Simulation summary

crystal & space group & system & method & result \\
\hline
CdGa2SiAs4 & I-42m & - & PBEsol & C33 98.43 GPa; C44 49.27 GPa; frequency of the highest optical mode at Γ in the computed cell 385.9 cm⁻¹; Poisson's ratio (Hill) 0.266; polycrystalline longitudinal sound velocity 4.779 km s⁻¹; shear sound speed (polycrystalline) 2.697 km s⁻¹ \\
TaRh2Al & - & (110) film, about 10 Å thick, with Sn for the outermost Al & HSE06 & vacuum work function 4.49 eV \\